Simulation summary

Formula, Symmetry, System, Theory, Remark, Result
BaPbTe2 (barium lead telluride), "P4/mmm, tetragonal", -, SCAN, -, ΔH_f -1.17 eV atom⁻¹
Rb2PdH6 (rubidium palladium hydride), "Fm-3m, cubic", (001) plane strained biaxially by +1%, PET-OMat-S+D3(BJ) (machine-learned potential), -, elastic strain energy 0.279 meV per atom; mean biaxial stress (tension positive) 0.263 GPa
Pt3Ni3GeSi2, "I-4m2, tetragonal", -, MACE-MPA-0 (machine-learned potential), -, bulk modulus B 166 GPa
MgZnS2 (magnesium zinc sulfide), "P1, triclinic", P1 ordered phase, r²SCAN, -, ΔH_f -1.31 eV atom⁻¹
KAg3ZnC6N6, P312, -, SevenNet-0 (machine-learned potential), -, bulk modulus B 26 GPa
TaSi6C3Ge4, "R3m, rhombohedral", -, PET-MAD-S 1.6 (machine-learned potential), -, cell volume per atom 16.6 A^3/atom
C4H12F4O2Se2Sn2, "P-1, triclinic", -, r2SCAN+D3(BJ)-ATM, -, cell volume per atom 11.9 A^3/atom
MoGa6 intermetallic, "Fm-3m, cubic", -, PBEsol, -, density of states N(E) averaged over approximately E_F ± 0.2 eV 0.837 states/eV per atom
AlSb2GaN4, "I-4, tetragonal", -, r²SCAN, -, density 5.718 g cm⁻³; average nearest-neighbor distance 2.011 Å; lattice parameter along the a axis 4.991 Å; cell parameter along the c axis 9.240 Å; mean distance d_avg of the 4 nearest atoms from the Sb site 2.325 Å
Ta2CrWN2 (tantalum chromium tungsten nitride), "P21/m, monoclinic", -, r²SCAN, -, density of states N(E) averaged over approximately E_F ± 0.4 eV 0.295 states/eV per atom
K2AgAuO2 (potassium silver gold oxide), "C2/m, monoclinic", -, HSE06, -, m_e* 0.73 m_0
CaRu4Sb12 (calcium ruthenium antimonide), "Im-3, cubic", -, LDA, "doubtful: the average over energy may be far from the value at the Fermi level itself, and can even change the other way", density of states N(E) averaged over approximately E_F ± 0.4 eV 0.647 states/eV per atom